Formula  Space group  System  Functional  Remark  Result
Au4AgGa  Cmmm  -  r2SCAN  -  ΘD (elastic) 143.0 K
LaCu  P63/mmc  -  PBEsol  -  single-crystal elastic constant C33 19.22 GPa; single-crystal elastic constant C44 17.20 GPa; Poisson's ratio (Hill) 0.302; longitudinal sound velocity vl (polycrystalline) 2.533 km s⁻¹; polycrystalline transverse sound velocity 1.348 km s⁻¹; ΘD (elastic) 155.4 K
Co3Bi  I4/mmm  -  PBEsol  -  longitudinal sound velocity vl (polycrystalline) 4.579 km s⁻¹; polycrystalline transverse sound velocity 2.231 km s⁻¹; ΘD (elastic) 316.8 K
Ba3AsClBr2  P4/mmm  on the lattice of Sr3AsClBr2  LDA  -  bulk modulus B 65 GPa
MnCo4Pd  P3m1  -  SCAN+rVV10  -  net spin moment 1.80 μB per atom
tetragonal Au2NiIn  I4/mmm, no. 139  -  SevenNet-l3i5 (machine-learned potential)  -  arithmetic mean of the Voigt and Reuss shear moduli 16.50 GPa; polycrystalline Young's modulus (Hill) 47.56 GPa; single-crystal elastic constant C11 150.4 GPa; single-crystal elastic constant C12 126.4 GPa; single-crystal elastic constant C13 124.2 GPa; single-crystal elastic constant C33 162.6 GPa
MnPtNi2  P4/mmm  -  PBEsol  -  uniaxial magnetocrystalline anisotropy constant Ku (positive for easy axis) 7.999 MJ/m³; atomic orbital magnetic moment (most magnetic element) 0.080 Bohr magnetons; Poisson's ratio (Hill) 0.293; longitudinal sound velocity vl (polycrystalline) 5.285 km s⁻¹; polycrystalline transverse sound velocity 2.859 km s⁻¹; ΘD (elastic) 413.9 K
cubic AgFe4MnSe8  F-43m, no. 216  -  PET-OMat-S (machine-learned potential)  not the ground state; without LO-TO splitting  ω_max(Γ) 249 1/cm
monoclinic CaZnV2O7  C2, no. 5  -  PBEsol  without LO-TO splitting  ω_max(Γ) 897 1/cm
SnTeS4  P2/m  -  PET-OMAD-S+D3(BJ) (machine-learned potential)  -  formation energy per atom -0.33 eV/atom
LiH2OCl  Pmma  -  PBEsol  -  arithmetic mean of the Voigt and Reuss shear moduli 15.88 GPa; polycrystalline Young's modulus (Hill) 40.69 GPa; Poisson's ratio (Hill) 0.282; longitudinal sound velocity vl (polycrystalline) 5.319 km s⁻¹; polycrystalline transverse sound velocity 2.933 km s⁻¹
rhombohedral ScGe3O6H3  R3m, no. 160  P = 6 GPa  r2SCAN  -  cell volume per atom 11.9 Å3/atom